Computed values

Crystal; Symmetry; System; Theory; Remark; Result
ZrY3O6; R-3; -; hybrid DFT (HSE06); -; calculated band gap 0.43 eV
B11 TiAg; P4/nmm; (001) surface; DFT (r2SCAN); -; "ΔE_H2O* (r2SCAN) -0.25 eV; ΔE_NH3* (r2SCAN) -0.35 eV; E_ads(H2O) − E_ads(NH3) (r2SCAN) 0.10 eV"
SnPdPr; P-62m; (10-10) surface plane; DFT (r2SCAN); -; WF 2.89 eV
Al2ZnPt5; Cmmm; species: O2; DFT (r2SCAN); -; "energy liberated on incorporation of O2 8.05 eV per molecule; first-step gravimetric O2 capacity 1.5 %"
AgSi29N40; P1; -; HSEsol; -; cell volume per atom 10.4 A^3/atom
Ti4MoC4; I4/m; -; DFT-PBEsol; -; formation energy -0.77 eV/atom
SnEr2I2; R-3m; (0001) surface plane; HSE06, as a correction to r2SCAN+rVV10; 4f levels left out; "HSE06 ionization potential 4.12 eV; HSE06 electron affinity of the most stable surface 3.91 eV"
In32BP31; P-43m; (211) surface plane; r2SCAN+rVV10; -; E_surf 0.99 J m⁻²
Ho3AlN; Pm-3m; (211) surface; DFT (r2SCAN); -; E_surf 1.57 J m⁻²
RuSi2; Cmce; elements: metals; DFT (r2SCAN); -; lowest antisite pair formation energy 2.90 eV
Y2ZrO5; Pnma; -; a fit to the RPA's screening (on r2SCAN's bands); -; inverse screening radius 1.48 Å⁻¹
HfNiBi; Pmma; (100) surface; the study of adsorption in HSE06+D4 (starting from r2SCAN's structures); -; H* adsorption energy ΔE_ads (hybrid DFT, HSE06+D4) -1.17 eV
Mg5BaSb4; P-3m1; -; r2SCAN+rVV10; -; "modulus of rigidity 20 GPa; Young modulus 53 GPa"
ZnNi8; Immm; elements: metals; r2SCAN+rVV10; -; lowest antisite pair formation energy -0.17 eV
Ba16LaAg8Sc7O32; I4/mmm; -; DFT (r2SCAN); -; cell volume per atom 18.4 A^3/atom
Sn2Cu2Ca3P4; P-3m1; -; derived from HSE06, and from the study of doping limits (r2SCAN+rVV10, against HSE06's band edges); -; doping-limit window width 1.27 eV
Zr6P2O; C2/m; -; DFT (LDA); -; calculated band gap 0.00 eV
AlRu4Ge3; R3; -; DFT (r2SCAN); -; formation energy -0.36 eV/atom
GaNi2Ba2; R-3m; -; r2SCAN+rVV10; -; formation energy -0.24 eV/atom
Cs2ZnOsC6N6; Fm-3m; -; DFT (r2SCAN); -; "modulus of rigidity 10 GPa; Young modulus 29 GPa"
TaLi7O6; R3; -; DFT (r2SCAN); -; "density ρ 4.21 g/cc; decomposition energy (negative if stable) 36 meV per atom; crystal binding energy relative to isolated atoms 4.94 eV/atom"
WY6O12; R-3; -; DFT (r2SCAN); -; "self-trapped electron level depth 1.84 eV; self-trapping energy E_ST for electrons 0.87 eV"
HfGe2; Cmcm; (021) surface; the study of adsorption in HSE06 (starting from r2SCAN's structures); -; "energy of hydrogen adsorption with the Heyd–Scuseria–Ernzerhof (HSE06) functional -0.13 eV; energy of sulfur adsorption with the Heyd–Scuseria–Ernzerhof (HSE06) functional -1.82 eV; hydrogen adsorption energy minus sulfur adsorption energy with the HSE06 hybrid functional 1.69 eV"
In2BaGe2; P-3m1; -; DFT (r2SCAN); -; compression modulus 46 GPa